Relaxed structures from a DFT study of interstitial B in Al8SbAs7 (F-43m)

They can include metastable forms and reference structures, such as a clean host or a free molecule. Learned potentials proposed many of the starting structures, and made any amorphous part.

A periodic cell (Al64As56BSb8, atomic moments summing to 0.4 μB), relaxed in r2SCAN:
129
Lattice="-11.485 0 11.485 0 11.485 11.485 -11.485 11.485 0" pbc="T T T"
B -0.037 0.023 0.04
Al -11.797 10.783 2.13
As -11.376 8.554 2.936
As -5.755 8.623 2.868
As -14.314 11.55 2.97
Al -4.294 4.302 4.293
Al -7.157 7.156 4.297
Al -12.815 12.976 4.338
Al -9.964 10.016 4.363
As -5.734 5.716 5.721
As -11.442 11.473 5.749
As -14.342 14.354 5.732
As -14.347 8.617 5.779
As -8.572 8.575 5.762
Al -4.307 7.155 7.135
Al -7.169 4.3 7.164
Al -9.992 7.225 7.238
Al -7.251 10.008 7.207
Al -12.902 10.077 7.187
Al -10.042 12.927 7.181
Al -15.723 12.978 7.233
Al -12.964 15.725 7.219
As -5.802 8.571 8.523
As -11.45 2.857 8.621
As -5.756 2.855 8.608
As -8.61 5.727 8.605
As -2.88 5.713 8.577
As -14.348 5.758 8.618
As -17.235 8.632 8.621
As -11.485 8.617 8.606
As -14.354 11.487 8.626
As -8.607 11.499 8.61
As -11.47 14.364 8.618
Al -4.417 10.031 9.893
Al -10.039 4.307 10.042
Al -7.252 7.232 9.981
Al -9.99 10.001 9.98
Al -18.694 12.909 10.04
Al -7.178 12.928 10.05
Al -12.976 12.993 9.995
Al -15.742 15.722 9.983
Al -12.869 18.602 9.958
Al -12.908 7.183 10.058
Al -15.809 10.068 10.063
Al -10.05 15.812 10.056
As -3.043 8.4 11.25
As -8.686 2.808 11.476
As -14.277 2.866 11.459
As -11.475 5.745 11.474
Sb -5.783 5.709 11.481
As -14.358 8.625 11.474
As -8.619 8.619 11.479
As -20.164 8.693 11.473
As -17.256 11.489 11.488
Sb -11.485 11.489 11.481
As -5.747 11.481 11.459
As -14.365 14.362 11.496
As -8.612 14.367 11.472
As -11.472 17.246 11.491
Sb -2.257 10.842 11.789
Al -21.748 12.828 12.738
Al -12.925 4.338 12.922
Al -10.06 7.183 12.909
Al -18.692 10.058 12.929
Al -7.189 10.073 12.892
Al -15.813 12.914 12.911
Al -4.28 12.945 12.879
Al -12.912 15.804 12.905
Al -9.991 18.662 12.903
Al -15.742 7.25 12.972
Al -12.984 9.999 12.978
Al -9.992 12.991 12.969
Al -18.784 15.689 12.975
Al -7.219 15.731 12.968
Al -15.781 18.687 13.01
As -11.463 2.885 14.302
As -8.612 5.765 14.35
As -5.755 8.638 14.347
As -20.181 11.511 14.29
As -8.617 11.49 14.346
As -17.239 14.36 14.347
As -5.723 14.351 14.339
As -14.36 5.762 14.355
As -11.477 8.629 14.353
As -14.362 11.499 14.354
As -11.497 14.36 14.351
As -14.347 17.234 14.359
As -8.598 17.21 14.352
Al -12.974 7.249 15.735
Al -15.745 10.004 15.732
Al -18.768 12.986 15.698
Al -7.222 12.978 15.718
Al -21.472 15.749 15.719
Al -9.988 15.724 15.731
Al -10.056 10.069 15.798
Al -12.916 12.916 15.798
Al -15.809 15.803 15.792
Al -18.663 18.672 15.802
Al -12.991 18.738 15.75
Al -15.725 21.441 15.757
As -14.36 8.626 17.225
As -8.618 8.631 17.228
Sb -17.241 11.518 17.212
As -11.482 11.494 17.236
As -8.603 14.343 17.223
As -20.105 14.372 17.23
As -14.361 14.366 17.212
As -17.231 17.24 17.229
Sb -11.494 17.214 17.231
Sb -22.953 17.256 17.242
Sb -17.237 22.961 17.241
Al -12.927 10.059 18.666
Al -10.028 12.909 18.672
Al -15.719 12.992 18.729
Al -12.987 15.713 18.742
Al -18.662 15.808 18.662
Al -15.809 18.66 18.677
Al -21.484 18.78 18.765
Al -18.778 21.496 18.776
As -14.29 11.527 20.121
As -17.228 14.368 20.102
As -20.103 17.244 20.1
As -11.482 8.699 20.163
As -20.202 22.946 20.196
Al -15.709 15.73 21.478
Al -18.763 18.77 21.486
Al -12.662 12.879 21.67
Al -21.775 21.716 21.78
Sb -17.234 17.246 22.949

A periodic cell (Al64As56BSb8, charge +2, atomic moments summing to 0.4 μB), relaxed in r2SCAN:
129
Lattice="-11.485 0 11.485 0 11.485 11.485 -11.485 11.485 0" pbc="T T T"
Al -10.366 10.194 1.291
As -8.706 11.47 2.807
As -5.745 2.889 2.879
As -8.561 5.699 2.905
As -11.368 8.604 2.881
As -5.744 8.604 2.884
As -2.979 0.118 2.977
Al -4.299 4.315 4.306
Al -7.144 7.154 4.33
Al -12.859 12.958 4.348
Al -9.992 10.001 4.419
Sb -11.476 5.752 5.733
As -2.877 8.614 5.735
As -14.355 14.35 5.743
Sb -5.753 0.013 5.75
As -8.603 2.867 5.754
As -5.718 5.729 5.755
As -14.349 8.616 5.765
As -8.558 8.581 5.785
As -11.469 11.47 5.752
As -8.637 14.363 5.752
Al -7.166 4.308 7.176
Al -4.299 7.176 7.169
Al -12.906 10.053 7.199
Al -10.046 12.908 7.193
Al -12.965 15.725 7.237
Al -9.988 7.231 7.256
Al -7.224 10.007 7.25
Al -15.726 12.973 7.25
As -8.658 0.02 8.643
As -11.465 2.842 8.646
As -14.348 5.747 8.617
As -8.604 5.73 8.614
As -17.229 8.633 8.613
As -11.483 8.61 8.624
As -5.745 8.605 8.595
As -14.355 11.475 8.622
As -8.603 11.492 8.624
As -17.236 14.345 8.618
As -11.477 14.348 8.618
As -5.735 14.351 8.62
As -14.356 17.217 8.612
As -8.637 17.219 8.607
Al -10.055 4.322 10.04
Al -7.246 7.247 9.986
Al -9.986 9.994 9.994
Al -4.349 10.087 9.974
Al -12.975 12.973 9.997
Al -15.729 15.716 9.993
Al -12.86 18.613 10.007
Al -12.914 7.174 10.057
Al -15.79 10.052 10.064
Al -18.673 12.918 10.053
Al -7.165 12.918 10.054
Al -10.048 15.776 10.059
As -2.976 8.506 11.36
B -22.844 11.519 11.449
As -14.263 2.811 11.467
As -8.66 2.84 11.467
As -11.484 5.747 11.485
Sb -5.753 5.733 11.47
As -14.352 8.615 11.479
As -8.613 8.616 11.49
As -17.234 11.488 11.484
Sb -11.483 11.482 11.487
As -5.732 11.485 11.485
As -14.356 14.348 11.494
As -8.606 14.347 11.478
As -11.469 17.214 11.501
As -8.706 20.163 11.5
Sb -1.794 10.644 12.322
Al -21.754 12.948 12.719
Al -12.939 4.33 12.908
Al -10.057 7.181 12.911
Al -18.613 10.042 12.93
Al -7.188 10.066 12.903
Al -15.79 12.907 12.919
Al -4.347 12.996 12.882
Al -12.908 15.769 12.918
Al -15.73 7.244 12.971
Al -12.979 9.992 12.98
Al -9.987 12.974 12.976
Al -18.76 15.718 12.979
Al -7.226 15.719 12.964
Al -9.995 18.551 12.969
Al -15.775 18.689 13.041
As -11.503 2.863 14.314
As -11.476 8.618 14.349
As -17.231 14.357 14.338
As -14.363 5.749 14.353
As -8.621 5.752 14.35
As -5.781 8.612 14.355
As -14.353 11.493 14.357
As -8.614 11.478 14.353
As -11.482 14.345 14.36
As -14.352 17.205 14.354
Al -12.975 7.245 15.722
Al -15.729 10 15.729
Al -7.245 12.982 15.72
Al -21.476 15.731 15.709
Al -9.988 15.712 15.741
Al -13.023 18.717 15.736
Al -10.059 10.057 15.788
Al -12.913 12.914 15.798
Al -18.718 13.029 15.751
Al -15.804 15.785 15.816
Al -18.678 18.65 15.808
Al -15.775 21.408 15.765
Sb -11.486 5.746 17.223
As -8.625 8.62 17.219
Sb -17.223 11.497 17.226
As -11.484 11.484 17.224
As -14.347 14.354 17.225
As -17.236 17.226 17.23
Al -12.94 10.06 18.64
Al -10.056 12.931 18.649
Al -12.977 15.716 18.741
Al -18.647 15.791 18.665
Al -15.803 18.64 18.669
Al -21.479 18.745 18.725
Al -18.761 21.474 18.737
Al -15.688 12.983 18.755
As -11.505 8.654 20.109
As -14.265 11.5 20.16
Al -18.718 18.705 21.425
Al -15.689 15.702 21.473
Al -21.751 21.734 21.505
Al -12.686 12.79 21.663
Sb -17.225 17.231 22.961

A periodic cell (Al32As28BSb4, charge -1), relaxed in r2SCAN with forces of up to 0.13 eV/Å left:
65
Lattice="0 11.485 0 -11.485 0 0 0 0 11.485" pbc="T T T"
As -5.766 0.026 0.011
As -2.847 2.862 0
Sb -5.715 5.692 0.009
As -8.641 8.698 0.441
Al -4.31 1.447 1.437
Al -10.042 1.479 1.36
Al -1.422 4.32 1.421
Al -1.475 10.057 1.37
Al -7.242 4.194 1.48
Al -4.213 7.244 1.46
Al -10.136 7.157 1.573
Al -7.136 10.173 1.602
As -2.864 0.003 2.836
As -0.003 2.854 2.825
As -8.641 0.147 2.883
As -5.748 2.849 2.901
As -8.623 5.673 2.853
As -2.857 5.748 2.863
As -5.67 8.632 2.858
As -0.136 8.641 2.858
Al -7.166 7.164 4.183
Al -10.154 10.14 4.153
Al -1.449 1.442 4.28
Al -7.221 1.481 4.341
Al -10.002 4.207 4.251
Al -4.305 4.316 4.286
Al -1.514 7.231 4.298
Al -4.222 10.009 4.277
As -8.702 8.64 5.358
As -0.024 0.028 5.738
As -2.894 2.858 5.72
Sb -11.429 5.765 5.746
As -5.742 5.774 5.689
As -8.616 2.877 5.786
As -2.871 8.623 5.795
Sb -5.837 11.327 5.821
Al -7.138 4.336 7.128
Al -9.834 7.402 7.126
Al -10.062 1.425 7.203
Al -4.291 1.433 7.192
Al -1.478 4.251 7.19
Al -4.322 7.152 7.175
Al -7.511 9.695 7.213
Al -1.422 10.065 7.204
As -8.501 5.862 8.531
As -2.894 0 8.623
As -11.472 2.91 8.612
As -5.735 2.873 8.574
As -2.858 5.734 8.588
B -8.043 8.052 8.593
As -5.786 8.519 8.647
As -11.454 8.587 8.557
As -8.586 11.478 8.569
Al -9.482 9.498 9.74
Al -7.178 1.427 10
Al -1.425 1.44 10.033
Al -4.221 4.222 9.951
Al -10.014 4.409 10.017
Al -1.411 7.188 9.999
Al -4.37 10.046 10.068
Al -7.312 7.407 10.423
Sb -11.306 11.311 11.286
As -8.612 2.896 11.403
As -2.872 8.618 11.418
As -11.473 5.782 11.477

A periodic cell (Al64As56BSb8, charge -1), relaxed in r2SCAN:
129
Lattice="-11.485 0 11.485 0 11.485 11.485 -11.485 11.485 0" pbc="T T T"
As -2.854 2.852 0.004
Sb -5.722 5.717 0.034
As -8.673 8.675 0.467
As -2.852 0.002 2.852
As -5.732 2.852 2.904
As -0.005 2.852 2.852
As -2.858 5.731 2.901
As -8.61 5.706 2.954
As -11.564 8.646 2.97
As -5.709 8.609 2.951
As -8.648 11.565 2.969
Al -4.303 4.303 4.333
Al -12.926 12.925 4.306
Al -7.171 7.172 4.36
Al -10.077 10.077 4.36
As -5.734 5.735 5.773
As -14.408 8.629 5.78
As -8.623 8.624 5.764
As -2.836 8.612 5.776
As -11.51 11.514 5.789
As -14.351 14.351 5.758
As -8.628 14.406 5.779
Al -7.175 4.29 7.188
Al -10.004 7.232 7.249
Al -4.291 7.176 7.19
Al -12.956 10.065 7.198
Al -15.777 12.937 7.2
Al -10.064 12.959 7.201
Al -12.94 15.778 7.203
Al -7.233 10.004 7.251
As -8.623 5.725 8.616
As -11.511 8.618 8.614
As -5.728 8.622 8.618
As -14.419 11.468 8.639
As -8.62 11.51 8.617
As -17.228 14.333 8.616
As -11.469 14.421 8.641
As -14.335 17.228 8.618
Al -10.068 4.283 10.039
Al -12.947 7.167 10.036
Al -7.237 7.235 9.979
Al -10.005 10.002 9.982
Al -4.285 10.067 10.04
Al -18.679 12.885 10.026
Al -7.171 12.945 10.04
Al -13.003 13.002 9.977
Al -15.729 15.727 9.972
Al -12.885 18.678 10.028
Al -15.897 10.032 10.079
Al -10.031 15.904 10.08
As -8.639 2.829 11.454
As -11.511 5.729 11.457
Sb -5.739 5.736 11.469
As -14.409 8.6 11.453
As -8.621 8.619 11.468
As -2.831 8.636 11.456
As -17.285 11.474 11.529
Sb -11.509 11.505 11.464
As -5.731 11.508 11.459
As -14.367 14.365 11.502
As -8.603 14.413 11.455
As -11.476 17.284 11.534
Al -12.923 4.302 12.924
Al -10.079 7.171 12.874
Al -13.037 9.998 12.924
Al -7.175 10.077 12.876
Al -21.538 12.907 12.92
Al -15.813 12.914 12.916
Al -4.303 12.921 12.924
Al -10.002 13.035 12.922
Al -18.741 15.699 12.924
Al -12.918 15.811 12.919
Al -15.702 18.737 12.925
Al -12.906 21.537 12.92
Al -15.728 7.23 13.019
Al -7.23 15.724 13.025
Al -18.64 10.132 13.132
Al -10.128 18.64 13.133
As -8.637 5.71 14.278
As -11.553 8.609 14.271
As -5.713 8.634 14.279
As -14.37 11.492 14.35
As -8.614 11.553 14.271
As -17.24 14.361 14.344
As -14.362 17.24 14.349
As -11.493 14.367 14.352
Al -10.126 10.123 15.592
Al -18.662 18.658 15.632
Al -21.502 15.746 15.719
Al -15.751 21.504 15.722
Al -12.943 7.223 15.76
Al -15.695 9.992 15.781
Al -12.923 12.919 15.784
Al -7.221 12.934 15.764
Al -18.726 13.035 15.789
Al -9.992 15.691 15.785
Al -15.806 15.803 15.766
Al -13.034 18.726 15.794
As -8.672 8.663 16.838
Sb -17.221 11.498 17.24
As -11.481 11.479 17.186
As -14.368 14.362 17.201
Sb -11.501 17.215 17.245
As -17.256 17.258 17.152
As -8.611 14.315 17.263
Sb -22.863 17.303 17.276
Sb -17.311 22.852 17.291
Al -18.635 15.845 18.635
Al -15.844 18.635 18.638
Al -12.879 10.061 18.675
Al -10.062 12.875 18.676
Al -15.714 12.984 18.73
Al -12.987 15.704 18.732
Al -21.246 18.946 18.661
Al -18.959 21.226 18.671
As -14.326 11.496 20.102
As -11.499 14.319 20.106
As -17.23 14.377 20.077
As -14.379 17.223 20.076
As -20.008 17.313 20.091
B -19.566 19.562 20.096
As -17.305 20.008 20.098
As -22.945 20.074 20.061
As -20.073 22.944 20.061
Al -20.996 20.997 21.264
Al -15.722 15.718 21.47
Al -12.899 12.894 21.557
Al -18.857 18.862 21.902
Sb -22.761 22.763 22.793

A periodic cell (Al32As28BSb4, charge -1), relaxed in r2SCAN with forces of up to 0.16 eV/Å left:
65
Lattice="0 11.485 0 -11.485 0 0 0 0 11.485" pbc="T T T"
As -2.894 2.812 0.022
As -0.086 5.718 0.031
As -2.864 8.656 0.012
As -8.659 3.095 0.145
Sb -5.633 5.722 0.068
As -8.575 8.232 0.071
Al -7.902 10.536 0.653
Al -1.372 10.04 1.409
Al -4.337 1.384 1.463
Al -1.528 4.314 1.457
Al -10.104 7.029 1.527
Al -10.076 1.715 1.607
Al -7.203 4.349 1.592
Al -4.28 7.339 1.589
As -8.721 0.05 2.8
As -5.839 8.713 2.82
As -5.736 2.853 2.904
As -2.914 5.759 2.906
As -11.476 8.607 2.857
As -2.836 11.467 2.857
As -0.127 2.974 2.991
As -8.612 5.747 3.001
Al -7.257 1.435 4.216
Al -4.282 9.924 4.22
Al -10.01 4.257 4.332
Al -7.112 7.235 4.31
Al -1.504 7.242 4.257
Al -10.059 10.061 4.29
Al -1.507 1.43 4.354
Al -4.333 4.308 4.354
As -8.621 2.823 5.736
As -8.64 8.603 5.727
As -0.04 11.476 5.729
As -2.944 2.851 5.808
As -5.768 5.73 5.777
Sb -0.029 5.765 5.783
As -2.883 8.599 5.77
Sb -5.777 11.44 5.754
Al -10.116 1.438 7.143
Al -7.195 4.261 7.188
Al -1.527 4.253 7.247
Al -4.321 7.144 7.196
Al -1.469 10.069 7.178
Al -4.379 1.492 7.303
Al -10.012 7.258 7.257
Al -7.269 9.906 7.261
As -8.694 11.463 8.527
As -2.906 0.004 8.615
As -11.481 2.897 8.611
As -8.635 5.716 8.595
As -2.922 5.698 8.65
As -0.073 8.604 8.643
As -5.913 2.8 8.722
As -5.746 8.579 8.652
Al -1.514 1.517 9.953
Al -4.306 4.156 10.011
Al -7.159 7.071 9.987
Al -9.838 9.594 10.035
Al -10.086 4.359 10.089
Al -1.504 7.149 10.088
Al -4.335 10.065 10.075
Al -7.477 1.379 10.302
B -9.149 11.464 10.616
Sb -11.325 0.192 11.406
As -5.744 0.018 11.476

A periodic cell (Al64As56BSb8, charge -1), relaxed in r2SCAN with forces of up to 0.15 eV/Å left:
129
Lattice="-11.485 0 11.485 0 11.485 11.485 -11.485 11.485 0" pbc="T T T"
Sb -5.66 5.687 0.043
As -14.268 11.485 2.817
As -5.711 2.843 2.892
As -0.071 2.987 2.94
As -2.901 5.773 2.888
As -11.44 8.6 2.85
As -8.57 5.676 2.951
Al -4.313 4.326 4.332
Al -7.088 7.226 4.271
Al -10.027 10.083 4.265
Al -12.931 12.948 4.329
Sb -11.471 5.777 5.722
As -14.357 8.634 5.741
As -8.594 8.642 5.701
As -11.481 11.492 5.717
As -8.6 2.884 5.759
As -2.912 2.862 5.771
As -5.746 5.753 5.758
Sb -0.024 5.766 5.775
As -2.868 8.637 5.775
Sb -17.237 11.473 5.782
Al -7.157 4.325 7.205
Al -4.305 7.178 7.178
Al -9.984 7.293 7.211
Al -7.23 10.021 7.208
Al -12.922 10.084 7.164
Al -10.056 12.921 7.155
Al -13.002 15.729 7.248
Al -15.815 13.025 7.306
As -11.467 2.966 8.606
As -14.366 5.779 8.611
As -8.613 5.802 8.598
As -11.501 8.644 8.606
As -5.728 8.65 8.602
As -14.381 11.489 8.601
As -8.61 11.505 8.603
As -11.493 14.34 8.606
As -14.372 17.227 8.632
As -8.615 17.168 8.593
As -11.498 20.097 8.629
As -5.861 2.857 8.703
Al -7.231 7.283 9.987
Al -10 10.019 9.983
Al -4.294 10.079 10.043
Al -7.166 12.923 10.044
Al -13.007 12.977 9.991
Al -15.78 15.719 9.978
Al -10.067 4.437 10.069
Al -12.955 7.234 10.061
Al -15.82 10.081 10.059
Al -10.058 15.76 10.054
Al -12.917 18.635 10.061
Al -18.93 12.892 10.244
B -20.602 11.432 10.592
Sb -11.317 0.171 11.379
As -17.218 11.539 11.439
As -14.316 2.865 11.487
As -11.53 5.82 11.499
Sb -5.697 5.821 11.476
As -14.408 8.632 11.498
As -8.62 8.65 11.491
As -2.812 8.669 11.465
Sb -11.504 11.493 11.49
As -5.726 11.503 11.483
As -14.394 14.348 11.488
As -8.607 14.342 11.488
As -11.508 17.171 11.489
As -8.648 3.112 11.566
As -8.544 19.706 11.62
Al -19.359 10.555 12.12
Al -12.95 4.374 12.932
Al -10.073 7.23 12.928
Al -7.17 10.079 12.916
Al -15.831 12.913 12.921
Al -4.276 12.917 12.916
Al -12.951 15.767 12.91
Al -12.813 21.508 12.887
Al -13.023 10.014 12.982
Al -10.003 12.98 12.986
Al -21.511 13.188 13.036
Al -7.217 15.705 12.995
Al -18.696 15.884 13.018
Al -10.073 18.474 13.017
Al -15.691 18.79 12.974
Al -15.806 7.311 13.069
As -17.346 8.724 14.271
As -20.163 11.55 14.27
As -17.231 14.406 14.338
As -14.354 17.246 14.344
As -8.627 5.834 14.395
As -11.51 8.649 14.37
As -5.731 8.655 14.358
As -14.405 11.488 14.372
As -8.616 11.491 14.366
As -11.508 14.354 14.362
Al -15.79 9.906 15.691
Al -18.724 12.975 15.662
Al -12.979 18.748 15.718
Al -15.702 21.519 15.719
Al -12.997 7.256 15.752
Al -10.071 10.078 15.805
Al -12.953 12.915 15.78
Al -7.232 12.973 15.758
Al -9.991 15.703 15.757
Al -21.473 15.793 15.765
Al -15.798 15.821 15.786
Al -18.652 18.708 15.811
As -8.639 8.619 17.226
Sb -17.223 11.494 17.175
As -11.504 11.522 17.223
As -20.096 14.343 17.194
As -14.354 14.392 17.215
As -17.231 17.246 17.224
Al -10.097 12.996 18.632
Al -18.657 15.772 18.626
Al -12.911 10.085 18.662
Al -15.741 12.989 18.68
Al -12.984 15.793 18.703
Al -21.472 18.715 18.74
Al -15.81 18.683 18.657
Al -18.76 21.439 18.752
As -8.655 11.576 20.002
As -14.353 11.516 20.085
As -17.221 14.357 20.083
As -17.248 20.085 20.13
Al -12.958 13.036 21.413
Al -15.698 15.711 21.466
Al -18.655 18.57 21.466
Al -21.33 21.056 21.618

A periodic cell (Al32As28BSb4, charge -1), relaxed in r2SCAN with forces of up to 0.15 eV/Å left:
65
Lattice="0 11.485 0 -11.485 0 0 0 0 11.485" pbc="T T T"
As -0.001 5.725 0.016
As -8.634 8.621 0.025
Sb -0.02 11.477 0.019
Sb -5.64 5.633 0.205
Al -4.34 1.39 1.437
Al -7.313 4.084 1.444
Al -1.408 4.216 1.397
Al -7.346 10.227 1.409
Al -10.067 1.52 1.522
Al -10.04 7.148 1.46
Al -1.497 9.994 1.522
Al -4.484 7.837 1.64
B -4.756 5.951 2.347
As -8.548 5.692 2.813
As -2.87 0.019 2.892
As -8.753 0.055 2.92
As -5.812 2.732 2.866
As -0.001 2.9 2.916
As -2.785 5.545 2.877
As -0.006 8.592 2.882
As -6.042 9.02 3.033
Al -6.352 6.621 3.596
Al -4.422 4.31 4.178
Al -1.517 7.196 4.224
Al -7.281 1.434 4.306
Al -1.451 1.455 4.348
Al -9.954 4.291 4.266
Al -4.28 10.107 4.331
Al -10.066 9.996 4.402
As -2.934 2.873 5.719
As -8.571 8.538 5.677
As -2.904 8.598 5.714
As -8.624 2.885 5.779
As -5.697 5.703 5.782
Sb -11.474 5.761 5.77
As -0.036 11.481 5.761
Sb -5.785 0.025 5.88
Al -10.078 1.423 7.182
Al -1.526 4.227 7.193
Al -7.187 4.348 7.192
Al -4.315 7.156 7.186
Al -9.958 7.311 7.246
Al -7.328 9.904 7.23
Al -1.462 10.038 7.175
Al -4.26 1.548 7.281
As -0.025 2.874 8.599
As -2.862 5.739 8.624
As -5.748 8.581 8.643
As -0.051 8.61 8.648
As -8.641 11.47 8.611
As -2.896 11.477 8.607
As -5.768 2.926 8.655
As -8.581 5.776 8.681
Al -7.202 1.426 10.018
Al -1.493 1.459 9.976
Al -10.075 4.319 10.026
Al -4.219 4.251 10.023
Al -10.021 9.987 10
Al -4.346 10.072 10.034
Al -1.452 7.144 10.09
Al -7.152 7.216 10.136
As -8.702 2.801 11.413
As -5.782 0.015 11.459
As -2.877 2.812 11.48
As -2.896 8.659 11.477

A periodic cell (Al64As56BSb8, charge -1), relaxed in r2SCAN:
129
Lattice="-11.485 0 11.485 0 11.485 11.485 -11.485 11.485 0" pbc="T T T"
As -2.86 0.059 2.874
As -5.746 2.884 2.879
As -2.861 5.725 2.873
As -5.745 8.594 2.866
As -8.636 11.422 2.862
Al -4.304 4.308 4.319
Al -7.17 7.156 4.311
Al -10.064 10.015 4.312
Al -12.887 12.948 4.308
As -11.486 11.469 5.729
As -8.593 14.319 5.734
As -14.342 14.359 5.749
Sb -5.783 0.048 5.817
As -8.622 2.888 5.779
As -5.739 5.734 5.761
As -8.616 8.578 5.751
As -2.857 8.594 5.751
Sb -5.739 11.428 5.779
Al -12.926 10.015 7.13
Al -7.168 4.311 7.209
Al -4.297 7.167 7.186
Al -10.047 12.9 7.16
Al -12.941 15.733 7.226
Al -9.966 7.197 7.275
Al -7.236 9.939 7.268
Al -15.728 12.998 7.265
As -14.346 5.749 8.597
As -11.492 8.598 8.601
As -0.029 8.603 8.627
As -14.353 11.438 8.587
As -8.608 11.478 8.609
As -11.471 14.329 8.61
As -14.34 17.215 8.614
As -8.545 5.748 8.709
As -5.72 8.581 8.666
As -17.226 14.365 8.655
Al -10.063 4.294 10.049
Al -15.803 10.006 10.02
Al -9.984 9.969 9.976
Al -4.321 10.104 10.045
Al -18.668 12.863 10.029
Al -12.96 12.914 9.965
Al -7.178 12.956 10.018
Al -15.667 15.694 10.003
Al -10.043 15.808 10.019
Al -12.904 7.151 10.053
Al -12.923 18.643 10.062
Al -7.127 7.218 10.156
As -8.659 2.783 11.42
As -14.358 2.891 11.481
As -11.454 5.748 11.499
As -14.347 8.594 11.471
As -8.6 8.636 11.512
As -2.878 8.662 11.455
As -17.23 11.43 11.454
Sb -11.464 11.459 11.49
As -5.765 11.546 11.461
Sb -0.015 11.48 11.478
As -14.341 14.259 11.477
As -8.629 14.365 11.463
As -11.491 17.198 11.47
Sb -5.748 17.222 11.474
As -8.62 20.067 11.467
Sb -17.089 17.088 11.66
Al -12.897 4.31 12.912
Al -10.002 7.164 12.947
Al -18.667 10.016 12.897
Al -7.317 10.259 12.889
Al -15.801 12.826 12.911
Al -4.319 12.948 12.91
Al -18.772 15.573 12.934
Al -12.872 15.682 12.863
Al -10.066 18.642 12.901
Al -15.726 7.217 12.972
Al -12.952 9.949 12.984
Al -21.49 12.948 12.984
Al -10.02 13.014 12.981
Al -7.246 15.732 12.97
Al -12.991 21.502 12.986
Al -15.941 19.281 13.068
B -16.203 17.418 13.821
As -17.272 14.2 14.325
As -20.004 17.188 14.297
As -11.495 20.092 14.337
As -11.445 8.601 14.377
As -5.971 9.024 14.439
As -14.335 11.444 14.357
As -8.716 11.565 14.405
As -11.493 14.338 14.378
As -22.932 14.383 14.364
As -14.239 17.005 14.358
As -8.625 17.226 14.355
Al -17.806 18.125 15.054
Al -15.901 15.788 15.642
Al -12.95 7.215 15.735
Al -15.728 9.965 15.738
Al -18.733 12.878 15.744
Al -9.998 15.728 15.741
Al -21.396 15.758 15.729
Al -13.002 18.693 15.677
Al -12.94 12.904 15.822
Al -7.25 12.999 15.75
Al -15.743 21.602 15.777
Al -10.014 10.005 15.893
As -20.013 19.996 17.114
As -11.5 11.477 17.235
As -14.42 14.343 17.17
Sb -22.92 17.23 17.233
As -17.184 17.19 17.236
Sb -11.498 17.227 17.23
As -14.387 20.083 17.165
Al -18.67 15.816 18.622
Al -15.8 18.642 18.634
Al -12.923 10.058 18.674
Al -10.07 12.903 18.666
Al -15.732 12.988 18.703
Al -13.032 15.698 18.669
Al -21.436 18.825 18.668
Al -18.815 21.405 18.653
As -14.368 11.501 20.095
As -8.62 11.463 20.078
As -17.243 14.377 20.062
As -11.5 14.372 20.073
As -20.122 17.235 20.052
As -17.237 20.091 20.051
Al -15.738 15.741 21.449
Al -18.72 18.702 21.434
Al -12.982 12.994 21.468
Al -21.486 21.467 21.468

A periodic cell (Al32As28BSb4, atomic moments summing to 0.5 μB), relaxed in r2SCAN with forces of up to 0.15 eV/Å left:
65
Lattice="0 11.485 0 -11.485 0 0 0 0 11.485" pbc="T T T"
As -0.01 5.732 0.009
As -2.902 8.56 0
Sb -0.014 11.463 0.005
Al -1.458 4.3 1.434
Al -10.048 7.162 1.423
Al -7.187 10.047 1.419
Al -9.998 1.475 1.481
Al -4.399 1.484 1.45
Al -7.218 4.167 1.534
Al -4.274 7.186 1.523
Al -1.518 9.947 1.457
As -11.436 8.65 2.837
As -2.916 11.439 2.776
As -8.605 0.004 2.858
As -0.039 2.839 2.856
As -5.652 2.973 2.945
As -8.666 5.711 2.881
As -2.828 5.757 2.902
As -5.782 8.584 2.861
Al -1.414 1.27 4.202
Al -7.208 1.568 4.164
Al -1.486 7.335 4.194
Al -4.309 10.023 4.21
Al -10.082 4.219 4.266
Al -7.207 7.137 4.297
Al -10.021 10.053 4.301
Al -3.686 4.795 5.02
As -2.909 2.535 5.65
As -8.641 2.881 5.73
As -8.656 8.555 5.73
As -2.884 8.704 5.695
As -11.465 11.452 5.728
Sb -5.848 11.457 5.707
As -5.799 5.776 5.785
Sb -0.123 5.781 5.82
B -2.375 5.636 6.573
Al -10.024 1.392 7.149
Al -1.487 3.783 7.115
Al -4.296 7.211 7.097
Al -7.198 4.306 7.168
Al -7.27 9.94 7.226
Al -1.44 10.062 7.163
Al -4.33 1.361 7.254
Al -10.007 7.224 7.292
As -5.756 2.853 8.581
As -8.613 5.73 8.632
As -2.847 5.832 8.604
As -5.732 8.626 8.601
As -0.009 8.635 8.617
As -2.881 11.443 8.633
As -8.61 11.466 8.603
As -11.424 2.799 8.659
Al -7.184 1.414 10.044
Al -1.519 1.46 10.014
Al -4.263 4.23 9.951
Al -7.212 7.241 9.985
Al -9.99 9.998 9.998
Al -10.042 4.321 10.08
Al -1.393 7.208 10.077
Al -4.331 10.031 10.074
As -8.621 2.85 11.469
As -2.89 2.874 11.469
Sb -5.756 5.712 11.479
As -8.614 8.602 11.475
As -5.757 11.483 11.478
